PBE gives the (0001) Ni3Sn surface (space group P6_3/mmc, no. 194) (10.6-Å-thick slab) a work function of 4.70 eV.
PBE gives a (010)-cut slab of ordered NiGe0.5Si0.5 (with a thickness of about 12 Å, orientation given in the ordered crystal's own axes) a work function of 4.37 eV.
PBE predicts that the (010) ordered NbAs0.5P0.5 surface (space group Imm2, no. 44) (6.8-Å-thick slab) has a work function of 4.39 eV.
PBE predicts that the (100) ZrGa3 surface (space group I4/mmm, no. 139) (7.8-Å-thick slab) has a work function of 4.16 eV.